Relaxed structures from a DFT study of these cases:
- Fe on Ga's site with added H near the interface of Si3N4 on the polar faces of GaN
- Fe on Ga's site near the interface of Si3N4 on the polar faces of GaN

They can include metastable forms and reference structures, such as a clean host or a free molecule. Learned potentials proposed many of the starting structures, and made any amorphous part.

A periodic cell (FeGa74H22N146Si50, charge +2, net moment 2 μB), relaxed in r2SCAN:
293
Lattice="11.4786 0 0 -0.4415 11.4701 0 -0.2932 -0.2245 23.9293" pbc="T T T"
H 7.249 10.303 0.018
N 10.164 1.232 0.44
N 0.034 6.63 0.54
N 9.188 4.402 0.686
N 6.999 1.967 0.794
N 3.845 2.719 0.833
N 0.762 3.57 0.835
N 6.136 4.981 0.758
N 2.178 8.858 0.808
N 10.543 9.636 0.769
N 4.31 11.095 0.775
N 1.691 0.446 0.895
N 3.059 5.775 0.918
N 8.307 7.353 0.922
N 5.274 8.078 0.875
N 7.424 10.405 1.007
Ga 8.742 2.499 1.248
Ga 10.133 7.84 1.336
Ga 9.236 10.973 1.307
Ga 6.54 0.274 1.443
Ga 0.382 1.698 1.359
Ga 5.702 3.174 1.403
Ga 10.948 4.878 1.418
Ga 4.785 6.268 1.405
Ga 1.765 7.046 1.357
Ga 0.843 10.167 1.366
Ga 3.407 0.909 1.451
Ga 2.576 4.056 1.468
Ga 7.853 5.558 1.456
Ga 7.008 8.617 1.549
Ga 3.931 9.34 1.471
N 0.357 1.745 3.33
N 8.806 2.499 3.27
N 10.972 4.833 3.339
N 1.699 7.083 3.332
N 10.113 7.847 3.302
N 0.831 10.125 3.34
N 9.231 10.934 3.291
N 6.547 0.195 3.399
N 3.492 0.951 3.392
N 5.665 3.259 3.363
N 2.575 4.001 3.403
N 7.882 5.546 3.377
N 4.818 6.313 3.369
N 3.928 9.364 3.388
N 7.011 8.61 3.455
Ga 1.697 0.464 3.955
Ga 10.096 1.23 3.989
Ga 7.022 1.994 3.955
Ga 3.915 2.737 4.022
Ga 0.804 3.512 3.997
Ga 9.216 4.262 3.98
Ga 6.11 5.026 4.012
Ga 3.031 5.804 3.978
Ga -0.048 6.601 4.005
Ga 8.357 7.331 4.004
Ga 5.239 8.081 4.043
Ga 2.148 8.856 3.984
Ga 10.543 9.646 3.95
Ga 7.467 10.423 3.999
Ga 4.359 11.154 4.044
N 1.712 0.483 5.92
N 7.02 1.983 5.93
N 9.224 4.263 5.936
N 3.026 5.802 5.94
N 8.351 7.338 5.95
N 2.167 8.859 5.924
N 10.565 9.646 5.924
N 10.105 1.204 5.966
N 3.915 2.75 5.97
N 0.813 3.511 5.953
N 6.121 5.031 5.953
N -0.058 6.585 5.959
N 5.238 8.085 5.976
N 7.473 10.404 5.961
N 4.358 11.157 5.989
Ga 7.89 5.542 6.55
Ga 0.875 10.164 6.511
Ga 6.575 0.205 6.588
Ga 3.468 0.973 6.606
Ga 0.392 1.728 6.614
Ga 8.775 2.479 6.587
Ga 5.686 3.242 6.585
Ga 2.584 4.021 6.593
Ga 10.984 4.79 6.585
Ga 4.789 6.294 6.591
Ga 1.723 7.088 6.577
Ga 10.108 7.881 6.565
Ga 7.008 8.614 6.564
Ga 3.918 9.366 6.595
Ga 9.241 10.884 6.591
N 8.781 2.461 8.546
N 5.681 3.231 8.539
N 10.988 4.812 8.543
N 7.875 5.535 8.492
N 4.782 6.276 8.542
N 1.714 7.097 8.526
N 10.061 7.933 8.527
N 6.981 8.608 8.513
N 3.929 9.352 8.537
N 1.065 10.218 8.458
N 6.557 0.192 8.555
N 3.48 0.989 8.563
N 0.393 1.723 8.594
N 2.576 4.016 8.554
N 9.224 10.842 8.591
H 0.123 9.951 8.749
Ga 9.21 4.283 9.13
Ga -0.045 6.619 9.144
Ga 8.276 7.31 9.118
Ga 5.23 8.064 9.14
Ga 10.113 1.203 9.229
Ga 7.001 1.973 9.192
Ga 3.913 2.761 9.214
Ga 0.833 3.52 9.24
Ga 6.12 5.004 9.158
Ga 3.008 5.793 9.196
Ga 2.199 8.841 9.217
Ga 7.386 10.373 9.21
Ga 4.323 11.142 9.171
Ga 1.753 0.492 9.277
Fe 9.992 9.475 9.586
N 8.326 7.36 11.037
N 9.191 4.336 11.052
N 6.128 4.979 11.11
N 2.991 5.8 11.145
N -0.073 6.639 11.058
N 5.232 8.041 11.076
N 4.262 11.091 11.108
N 1.704 0.426 11.245
N 10.053 1.231 11.157
N 6.985 1.958 11.159
N 3.888 2.755 11.171
N 0.82 3.524 11.238
N 2.13 8.835 11.169
N 7.405 10.394 11.178
N 10.497 9.776 11.39
Ga 6.45 0.161 11.725
Ga 8.762 2.566 11.706
Ga 10.953 4.859 11.656
Ga 7.854 5.604 11.727
Ga 4.786 6.247 11.708
Ga 6.98 8.58 11.714
Ga 5.658 3.211 11.779
Ga 1.668 7.053 11.819
Ga 10.064 7.845 11.775
Ga 3.923 9.282 11.756
Ga 3.477 0.961 11.867
Ga 0.346 1.707 11.86
Ga 2.599 4.047 11.919
Ga 0.931 10.116 12.014
Ga 9.063 11.037 11.971
H 3.7 1.102 13.441
H 0.223 1.509 13.396
N 6.099 0.006 13.558
N 8.938 2.947 13.557
N 10.787 5.197 13.586
N 8.073 5.769 13.639
N 5 6.098 13.604
N 9.989 7.811 13.648
N 6.975 8.274 13.597
N 1.4 7.117 13.74
N 4.051 8.68 13.742
N 2.956 4.263 13.809
N 5.576 3.127 13.876
N 9.023 -0.013 13.956
H -0.024 4.527 14.005
N 1.553 9.806 13.951
H 6.552 3.377 14.086
Si 9.145 4.568 14.091
H 4.255 9.616 14.128
Si 8.384 7.41 14.167
Si 5.485 7.609 14.202
Si -0.218 6.825 14.28
Si 4.569 4.643 14.37
H 0.446 2.658 14.461
Si 2.379 8.332 14.485
H 9.324 10.964 14.515
Si 5.613 1.332 14.596
Si 6.952 11.169 14.633
Si 8.832 1.72 14.73
N 0.543 3.405 15.154
Si 0.884 10.593 15.249
N 7.258 1.369 15.298
Si 2.159 3.916 15.285
N 1.517 0.801 15.502
N 10.66 10.643 15.676
N 9.199 4.324 15.757
N 4.653 0.467 15.905
N 10.097 1.835 15.916
N 3.35 2.75 15.86
N 5.686 7.642 15.909
N 8.461 7.849 15.865
N 6.58 10.165 15.932
N -0.391 6.783 16.021
N 4.715 4.828 16.095
Si 10.61 3.459 16.186
N 2.8 8.037 16.169
Si -0.105 0.801 16.288
Si 3.015 1.172 16.274
H 9.027 5.108 16.372
N 1.952 5.262 16.401
Si 7.031 8.579 16.451
Si 9.8 7.578 16.907
Si 4.37 7.926 16.906
N 1.28 10.019 16.887
Si 5.267 10.862 16.927
Si 4.546 3.341 16.993
H 6.432 2.064 17.077
Si 3.448 5.395 17.209
Si 0.497 5.75 17.164
Si -0.371 10.19 17.298
N 4.238 9.577 17.527
N 11.078 4.206 17.623
Si 2.502 9.166 17.604
N 5.695 2.355 17.726
H 6.812 6.035 17.844
N 2.587 1.349 17.923
N 10.299 8.909 17.944
N -0.142 0.309 18.006
N 9.399 6.426 18.097
N 4.062 6.696 18.106
N 6.852 0.113 18.175
N 3.492 3.996 18.198
N 7.083 8.759 18.159
H 2.017 0.616 18.318
N 0.606 6.743 18.595
H 8.741 2.135 18.666
Si 7.928 5.982 18.803
Si 2.669 2.722 18.94
Si 7.372 10.354 18.884
N 9.647 2.199 19.124
Si 10.065 3.878 19.063
Si 5.914 1.265 19.159
N 8.362 4.418 19.345
N 2.106 8.846 19.336
Si 10.362 0.676 19.421
Si 10.568 6.507 19.381
N 8.979 10.665 19.506
Si 10.11 9.291 19.649
Si 6.505 8.118 19.726
Si 4.281 6.274 19.831
Si 1.609 7.265 19.945
N 4.979 -0.076 19.954
N 1.303 3.022 19.975
N 3.818 2.292 20.116
N 10.939 4.972 20.085
N 5.431 4.896 20.165
N 2.569 5.854 20.276
N 7.501 6.854 20.255
N 9.901 7.766 20.326
N 4.896 7.917 20.278
N 6.643 9.748 20.322
N 6.402 2.465 20.374
Si 7.121 4.026 20.44
N 2.143 0.315 20.504
Si 1.138 4.651 20.617
N -0.027 9.882 20.604
Si 1.718 10.059 20.584
Si 3.776 0.732 20.793
Si 4.897 3.363 20.753
Si 4.784 9.728 20.806
N 10.989 0.928 21.137
Si 1.129 1.588 21.055
H -0.389 10.693 21.122
Si 8.695 7.369 21.477
H 0.169 8.231 21.526
N 0.707 7.364 21.565
N 3.137 9.873 21.679
Si 7.264 10.091 21.919
N 8.364 0.283 22.147
N 7.366 4.295 22.177
N 0.789 4.827 22.331
N 8.21 8.743 22.33
N 4.513 3.639 22.412
N 9.551 6.02 22.365
N 5.534 10.139 22.408
H 7.561 0.826 22.49
N 4.078 0.936 22.471
Si 9.803 1.255 22.491
N 1.67 2.283 22.549
N 10.124 3.031 22.519
H 5.495 6.119 22.561
Si -0.162 6.234 22.644
Si 8.971 4.392 22.837
Si 5.792 4.721 22.935
Si 3.433 2.402 23.04
Si 0.377 3.347 23.04
Si 4.058 10.825 22.953
H 1.943 8.627 23.715
H 10.165 9.391 23.677
H 7.957 7.282 23.84
H 5.029 7.91 23.785

A periodic cell (FeGa74H22N146Si50, charge +1, net moment 5 μB), relaxed in r2SCAN:
293
Lattice="11.4786 0 0 -0.4415 11.4701 0 -0.2932 -0.2245 23.9293" pbc="T T T"
H 7.232 10.306 0.022
N 10.159 1.236 0.442
N 0.033 6.632 0.545
N 9.184 4.408 0.688
N 6.993 1.971 0.801
N 3.84 2.719 0.839
N 0.762 3.572 0.837
N 6.132 4.985 0.765
N 2.169 8.86 0.827
N 10.539 9.639 0.78
N 4.305 11.096 0.781
N 1.686 0.438 0.856
N 3.06 5.778 0.867
N 8.305 7.358 0.926
N 5.268 8.08 0.888
N 7.415 10.408 1.01
Ga 8.738 2.505 1.244
Ga 0.398 1.688 1.348
Ga 10.135 7.841 1.337
Ga 9.23 10.978 1.303
Ga 6.529 0.279 1.443
Ga 3.38 0.907 1.443
Ga 5.691 3.178 1.403
Ga 10.95 4.88 1.416
Ga 4.755 6.264 1.408
Ga 1.785 7.03 1.353
Ga 0.842 10.184 1.374
Ga 2.583 4.087 1.46
Ga 7.846 5.563 1.456
Ga 3.923 9.341 1.479
Ga 7 8.618 1.553
N 0.349 1.753 3.33
N 8.795 2.511 3.269
N 10.966 4.839 3.34
N 1.693 7.087 3.345
N 10.106 7.849 3.307
N 9.218 10.944 3.29
N 6.534 0.201 3.4
N 3.482 0.954 3.397
N 5.655 3.266 3.368
N 2.57 4.004 3.407
N 7.875 5.554 3.381
N 4.816 6.32 3.383
N 3.918 9.367 3.401
N 0.818 10.126 3.362
N 7.005 8.616 3.461
Ga 1.685 0.471 3.94
Ga 10.523 9.65 3.949
Ga 10.087 1.243 3.979
Ga 7.012 2.002 3.951
Ga 3.904 2.74 4.02
Ga 0.801 3.518 3.99
Ga 9.21 4.272 3.977
Ga 6.103 5.033 4.015
Ga 3.027 5.807 3.973
Ga -0.051 6.607 4.008
Ga 8.351 7.338 4.008
Ga 5.234 8.084 4.049
Ga 2.135 8.855 3.988
Ga 7.455 10.431 3.996
Ga 4.346 11.16 4.044
N 1.693 0.493 5.929
N 7.006 1.991 5.929
N 9.215 4.28 5.934
N 3.023 5.806 5.945
N 2.148 8.871 5.946
N 10.532 9.657 5.925
N 10.088 1.228 5.952
N 3.903 2.746 5.977
N 0.805 3.518 5.952
N 6.116 5.035 5.961
N -0.064 6.592 5.966
N 8.345 7.35 5.957
N 5.232 8.095 5.988
N 7.454 10.417 5.956
N 4.343 11.161 5.994
Ga 0.84 10.184 6.455
Ga 6.56 0.214 6.591
Ga 3.452 0.971 6.604
Ga 0.369 1.743 6.604
Ga 8.758 2.499 6.58
Ga 5.673 3.247 6.586
Ga 2.575 4.024 6.591
Ga 10.977 4.795 6.587
Ga 7.883 5.556 6.559
Ga 4.786 6.299 6.595
Ga 1.719 7.084 6.583
Ga 10.098 7.882 6.585
Ga 7.005 8.629 6.571
Ga 3.907 9.371 6.6
Ga 9.211 10.919 6.595
H 0.303 9.173 8.284
N 8.748 2.508 8.537
N 5.652 3.231 8.541
N 10.991 4.791 8.544
N 7.878 5.571 8.5
N 4.787 6.284 8.545
N 1.722 7.088 8.536
N 7.005 8.631 8.52
N 3.922 9.352 8.545
N 0.829 10.037 8.516
N 6.531 0.203 8.558
N 3.408 0.932 8.568
N 0.369 1.711 8.586
N 2.569 4.006 8.554
N 10.131 7.937 8.556
N 9.18 10.932 8.566
Ga 9.2 4.308 9.133
Ga 8.332 7.354 9.124
Ga 5.254 8.069 9.146
Ga 10.061 1.247 9.209
Ga 6.984 1.984 9.191
Ga 3.886 2.738 9.215
Ga 0.827 3.513 9.244
Ga 6.123 5.011 9.16
Ga 3.017 5.781 9.2
Ga -0.048 6.592 9.153
Ga 7.406 10.405 9.201
Ga 4.314 11.139 9.183
Ga 1.678 0.474 9.294
Ga 2.237 8.805 9.268
Fe 10.38 9.716 9.438
N 8.347 7.378 11.036
N 10.048 1.245 11.145
N 9.194 4.344 11.054
N 6.136 4.98 11.11
N 3.003 5.793 11.144
N -0.059 6.633 11.066
N 5.245 8.044 11.08
N 4.27 11.09 11.115
N 1.691 0.398 11.234
N 6.985 1.963 11.156
N 3.885 2.742 11.166
N 0.822 3.516 11.238
N 2.151 8.827 11.197
N 7.42 10.4 11.169
N 10.532 9.762 11.398
Ga 6.463 0.165 11.728
Ga 8.761 2.574 11.707
Ga 10.957 4.861 11.664
Ga 7.864 5.621 11.724
Ga 4.795 6.247 11.712
Ga 6.998 8.587 11.713
Ga 5.655 3.212 11.779
Ga 1.678 7.036 11.834
Ga 10.088 7.88 11.757
Ga 3.944 9.283 11.779
Ga 3.467 0.95 11.865
Ga 0.338 1.703 11.855
Ga 2.601 4.042 11.931
Ga 9.094 11.026 11.938
Ga 0.933 10.093 12.05
H 3.621 1.072 13.434
H 0.237 1.482 13.388
N 6.101 0.021 13.561
N 8.946 2.948 13.556
N 10.796 5.194 13.591
N 8.08 5.772 13.637
N 5.012 6.1 13.604
N 9.997 7.81 13.644
N 6.985 8.278 13.597
N 1.403 7.122 13.747
N 2.952 4.273 13.799
N 4.062 8.683 13.752
N 9.028 -0.011 13.947
N 5.577 3.127 13.871
H -0.015 4.526 14.013
N 1.567 9.809 13.965
H 6.551 3.384 14.078
Si 9.151 4.57 14.091
H 4.264 9.615 14.148
Si 8.399 7.414 14.163
Si 5.498 7.605 14.204
Si -0.215 6.828 14.28
Si 4.556 4.648 14.363
H 0.454 2.647 14.464
Si 2.386 8.328 14.494
H 9.326 10.963 14.504
Si 5.627 1.343 14.616
Si 6.958 11.172 14.631
Si 8.844 1.718 14.727
N 0.554 3.396 15.152
N 7.272 1.372 15.303
Si 2.177 3.902 15.272
Si 0.893 10.594 15.261
N 1.523 0.8 15.511
N 10.668 10.641 15.681
N 3.373 2.735 15.848
N 9.207 4.322 15.755
N 4.664 0.461 15.911
N 10.106 1.833 15.914
N 5.695 7.644 15.912
N 8.469 7.853 15.864
N 6.588 10.167 15.931
N -0.386 6.783 16.023
N 4.711 4.83 16.091
Si 10.62 3.457 16.182
N 2.806 8.036 16.175
Si -0.098 0.799 16.294
Si 3.023 1.174 16.284
H 9.04 5.106 16.373
N 1.954 5.252 16.397
Si 7.039 8.582 16.452
Si 9.806 7.578 16.907
Si 4.377 7.922 16.91
N 1.287 10.017 16.896
Si 5.273 10.859 16.931
Si 4.54 3.339 16.989
H 6.438 2.07 17.084
Si 3.447 5.39 17.207
Si 0.504 5.747 17.162
Si -0.365 10.19 17.305
N 4.247 9.573 17.533
N 11.08 4.204 17.62
Si 2.51 9.162 17.611
N 5.699 2.361 17.729
H 6.813 6.039 17.843
N 2.593 1.348 17.93
N 10.301 8.909 17.946
N -0.141 0.308 18.01
N 9.399 6.426 18.094
N 4.065 6.693 18.107
N 6.856 0.115 18.178
N 3.494 3.998 18.2
N 7.086 8.762 18.16
H 2.05 0.606 18.345
N 0.608 6.743 18.594
H 8.738 2.134 18.671
Si 7.928 5.983 18.802
Si 2.672 2.726 18.941
Si 7.374 10.355 18.888
N 9.647 2.199 19.123
Si 10.065 3.88 19.06
Si 5.914 1.269 19.16
N 8.358 4.418 19.342
N 2.109 8.846 19.342
Si 10.364 0.678 19.425
Si 10.569 6.505 19.379
N 8.981 10.666 19.509
Si 6.504 8.119 19.727
Si 10.112 9.29 19.652
Si 4.28 6.271 19.832
Si 1.608 7.263 19.949
N 4.978 -0.073 19.956
N 1.3 3.022 19.969
N 3.817 2.294 20.121
N 10.932 4.971 20.082
N 5.431 4.896 20.171
N 2.568 5.855 20.277
N 7.501 6.855 20.255
N 9.902 7.765 20.324
N 4.896 7.918 20.279
N 6.642 9.748 20.324
N 6.404 2.466 20.378
Si 7.118 4.03 20.442
N 2.143 0.315 20.512
Si 1.129 4.649 20.617
N -0.026 9.884 20.605
Si 1.719 10.06 20.59
Si 3.777 0.735 20.799
Si 4.898 3.363 20.759
Si 4.783 9.73 20.809
N 10.99 0.932 21.14
Si 1.131 1.594 21.058
H -0.387 10.697 21.121
Si 8.696 7.369 21.476
H 0.168 8.231 21.527
N 0.708 7.367 21.568
N 3.139 9.873 21.683
Si 7.264 10.091 21.922
N 8.364 0.284 22.147
N 7.365 4.3 22.18
N 0.778 4.829 22.326
N 8.209 8.744 22.329
N 4.517 3.637 22.416
N 9.549 6.024 22.368
N 5.533 10.143 22.411
H 7.56 0.827 22.486
N 4.078 0.938 22.476
Si 9.803 1.259 22.496
N 1.675 2.297 22.543
N 10.121 3.034 22.522
H 5.496 6.123 22.566
Si -0.161 6.236 22.649
Si 8.97 4.396 22.838
Si 5.788 4.725 22.942
Si 3.429 2.407 23.045
Si 0.381 3.352 23.043
Si 4.054 10.827 22.959
H 1.933 8.633 23.734
H 10.172 9.396 23.688
H 7.955 7.288 23.844
H 5.017 7.909 23.798

A periodic cell (FeGa74H22N146Si50, charge -1, net moment 3 μB), relaxed in r2SCAN:
293
Lattice="11.4786 0 0 -0.4415 11.4701 0 -0.2932 -0.2245 23.9293" pbc="T T T"
H 7.254 10.306 0.011
N 10.166 1.231 0.435
N 0.038 6.628 0.536
N 9.188 4.403 0.68
N 1.695 0.434 0.826
N 7 1.966 0.781
N 3.845 2.715 0.833
N 0.768 3.568 0.83
N 6.139 4.979 0.759
N 3.068 5.774 0.843
N 2.178 8.855 0.815
N 10.547 9.636 0.768
N 4.311 11.092 0.773
N 8.312 7.353 0.916
N 5.274 8.075 0.877
N 7.426 10.405 1
Ga 8.742 2.499 1.254
Ga 10.142 7.841 1.343
Ga 9.241 10.971 1.312
Ga 6.539 0.275 1.444
Ga 3.381 0.902 1.448
Ga 0.41 1.679 1.351
Ga 5.701 3.169 1.408
Ga 10.955 4.874 1.418
Ga 4.758 6.261 1.41
Ga 1.794 7.026 1.352
Ga 0.851 10.183 1.374
Ga 2.591 4.088 1.461
Ga 7.853 5.56 1.458
Ga 7.007 8.614 1.547
Ga 3.93 9.337 1.479
N 0.363 1.747 3.318
N 8.804 2.506 3.262
N 10.974 4.833 3.332
N 1.704 7.085 3.328
N 10.117 7.849 3.296
N 0.831 10.126 3.343
N 9.231 10.94 3.283
N 6.545 0.199 3.391
N 3.492 0.952 3.389
N 5.667 3.261 3.363
N 2.579 4.004 3.399
N 7.884 5.549 3.372
N 4.823 6.316 3.374
N 7.012 8.613 3.445
N 3.929 9.366 3.392
Ga 1.695 0.463 3.964
Ga 10.102 1.237 3.99
Ga 7.024 1.995 3.966
Ga 3.913 2.738 4.025
Ga 0.81 3.512 3.998
Ga 9.219 4.269 3.987
Ga 6.113 5.032 4.02
Ga 3.033 5.808 3.984
Ga -0.041 6.604 4.01
Ga 8.361 7.337 4.012
Ga 2.143 8.855 3.993
Ga 10.543 9.65 3.968
Ga 7.467 10.426 4.004
Ga 5.244 8.083 4.053
Ga 4.357 11.158 4.052
N 1.71 0.485 5.92
N 10.106 1.227 5.94
N 7.02 1.986 5.93
N 0.817 3.515 5.949
N 9.224 4.277 5.932
N 3.032 5.807 5.942
N -0.051 6.584 5.944
N 8.352 7.347 5.938
N 2.164 8.864 5.928
N 10.554 9.655 5.917
N 7.465 10.41 5.941
N 3.917 2.752 5.97
N 6.126 5.036 5.957
N 5.242 8.093 5.981
N 4.357 11.162 5.991
Ga 0.852 10.164 6.528
Ga 6.58 0.202 6.608
Ga 3.463 0.974 6.616
Ga 0.387 1.731 6.619
Ga 8.78 2.49 6.596
Ga 5.689 3.247 6.594
Ga 2.584 4.026 6.599
Ga 10.988 4.798 6.597
Ga 7.897 5.562 6.57
Ga 4.794 6.302 6.601
Ga 1.718 7.091 6.587
Ga 10.114 7.887 6.608
Ga 7.021 8.626 6.581
Ga 3.915 9.369 6.608
Ga 9.231 10.908 6.632
N 8.771 2.504 8.543
N 5.68 3.242 8.541
N 11.001 4.792 8.545
N 7.873 5.56 8.502
N 4.787 6.287 8.547
N 1.72 7.097 8.53
N 10.087 7.854 8.506
N 6.999 8.621 8.519
N 3.935 9.353 8.546
N 1.08 10.226 8.456
N 9.171 10.933 8.534
N 6.544 0.195 8.565
N 3.476 0.997 8.569
N 0.396 1.726 8.592
N 2.58 4.023 8.555
H 0.158 9.933 8.833
Ga 9.208 4.305 9.128
Ga -0.073 6.634 9.137
Ga 8.347 7.354 9.135
Ga 5.257 8.078 9.143
Ga 10.088 1.181 9.193
Ga 7.007 1.975 9.185
Ga 3.914 2.768 9.212
Ga 0.828 3.517 9.237
Ga 6.133 5.019 9.157
Ga 3.008 5.804 9.196
Ga 2.193 8.843 9.223
Ga 7.469 10.395 9.198
Ga 4.328 11.148 9.171
Ga 1.742 0.491 9.284
Fe 10.122 9.494 9.703
N 10.052 1.252 11.141
N 9.187 4.342 11.057
N 6.121 4.98 11.109
N 2.992 5.811 11.145
N -0.071 6.64 11.064
N 8.302 7.342 11.06
N 5.236 8.05 11.082
N 4.266 11.1 11.113
N 6.984 1.963 11.159
N 3.89 2.768 11.171
N 0.82 3.531 11.236
N 2.138 8.846 11.181
N 7.412 10.405 11.185
N 1.73 0.447 11.266
Ga 10.95 4.874 11.646
N 10.553 9.811 11.591
Ga 6.466 0.157 11.717
Ga 8.768 2.566 11.695
Ga 7.847 5.606 11.729
Ga 4.786 6.256 11.702
Ga 10.065 7.915 11.734
Ga 6.994 8.59 11.71
Ga 0.34 1.71 11.844
Ga 5.661 3.22 11.771
Ga 1.657 7.064 11.813
Ga 3.925 9.287 11.751
Ga 3.494 0.978 11.856
Ga 2.59 4.059 11.917
Ga 9.108 11.028 11.932
Ga 0.92 10.124 12.031
H 0.212 1.528 13.387
H 3.818 1.15 13.454
N 6.082 -0.016 13.552
N 8.93 2.939 13.559
N 10.785 5.18 13.589
N 4.994 6.097 13.602
N 9.975 7.771 13.643
N 6.974 8.268 13.605
N 8.052 5.747 13.653
N 1.391 7.127 13.745
N 2.938 4.263 13.799
N 4.055 8.67 13.751
N 5.565 3.136 13.862
N 8.996 0.005 13.969
H -0.025 4.51 13.995
N 1.596 9.819 13.982
H 6.537 3.379 14.089
Si 9.138 4.558 14.085
H 4.258 9.61 14.128
Si 8.385 7.392 14.155
Si 5.487 7.601 14.196
Si 4.546 4.641 14.349
Si -0.229 6.819 14.264
H 0.436 2.646 14.454
Si 2.38 8.329 14.486
H 9.297 10.966 14.497
Si 5.55 1.319 14.557
Si 6.931 11.179 14.631
Si 8.803 1.712 14.727
N 0.544 3.379 15.163
N 7.215 1.376 15.287
Si 2.166 3.891 15.266
Si 0.893 10.587 15.26
N 1.506 0.796 15.513
N 10.664 10.628 15.684
N 3.359 2.722 15.85
N 9.198 4.316 15.756
N 4.632 0.437 15.911
N 10.076 1.825 15.924
N 5.684 7.634 15.911
N 8.457 7.842 15.865
N 6.572 10.163 15.932
N -0.391 6.774 16.021
N 4.701 4.818 16.085
Si 10.605 3.446 16.178
N 2.796 8.027 16.18
Si -0.119 0.792 16.279
Si 3.006 1.161 16.285
H 9.041 5.111 16.361
N 1.947 5.239 16.4
Si 7.028 8.576 16.439
Si 9.799 7.572 16.897
Si 4.368 7.914 16.905
N 1.284 10.023 16.909
Si 5.255 10.851 16.919
H 6.403 2.036 17.048
Si 4.531 3.327 16.977
Si 3.443 5.38 17.2
Si 0.496 5.74 17.154
Si -0.369 10.187 17.303
N 4.242 9.561 17.542
N 11.069 4.196 17.619
Si 2.505 9.153 17.605
N 5.688 2.345 17.716
H 6.807 6.035 17.84
N 2.58 1.341 17.934
N 10.299 8.903 17.944
N -0.154 0.305 18.007
N 9.394 6.424 18.093
N 4.061 6.681 18.105
N 6.852 0.108 18.173
N 3.493 3.989 18.198
N 7.081 8.755 18.154
H 2.024 0.605 18.341
H 8.747 2.126 18.638
N 0.604 6.733 18.593
Si 7.924 5.98 18.796
Si 2.664 2.721 18.936
Si 7.368 10.347 18.878
Si 5.915 1.263 19.146
N 9.636 2.193 19.128
Si 10.059 3.874 19.053
N 8.351 4.414 19.335
N 2.105 8.836 19.342
Si 10.357 0.673 19.422
Si 10.564 6.5 19.374
N 8.974 10.659 19.509
Si 10.108 9.284 19.646
Si 6.5 8.114 19.719
Si 4.275 6.264 19.824
N 4.973 -0.073 19.949
Si 1.604 7.255 19.945
N 1.289 3.017 19.963
N 3.801 2.295 20.126
N 10.923 4.966 20.079
N 5.428 4.891 20.164
N 7.497 6.85 20.249
N 2.564 5.847 20.275
N 9.9 7.76 20.321
N 4.893 7.911 20.275
N 6.636 9.744 20.316
N 6.395 2.462 20.365
Si 7.114 4.024 20.436
N 2.139 0.308 20.511
Si 1.12 4.643 20.612
N -0.03 9.879 20.602
Si 1.716 10.053 20.586
Si 3.773 0.733 20.794
Si 4.892 3.359 20.752
Si 4.779 9.729 20.802
N 10.987 0.926 21.136
Si 1.127 1.589 21.055
H -0.39 10.694 21.114
Si 8.693 7.363 21.471
H 0.165 8.225 21.522
N 0.706 7.36 21.564
N 3.138 9.869 21.677
Si 7.26 10.089 21.913
N 8.362 0.28 22.146
N 7.366 4.29 22.171
N 0.774 4.824 22.319
N 8.205 8.74 22.316
N 4.52 3.631 22.411
N 9.546 6.019 22.361
N 5.53 10.142 22.4
H 7.566 0.814 22.515
N 4.079 0.934 22.469
Si 9.804 1.253 22.502
N 1.677 2.296 22.534
N 10.123 3.028 22.515
H 5.502 6.112 22.557
Si -0.162 6.232 22.65
Si 8.971 4.389 22.836
Si 5.791 4.715 22.942
Si 3.431 2.402 23.044
Si 0.383 3.348 23.041
Si 4.054 10.824 22.957
H 1.944 8.629 23.723
H 10.181 9.396 23.677
H 7.964 7.278 23.835
H 5.019 7.901 23.787
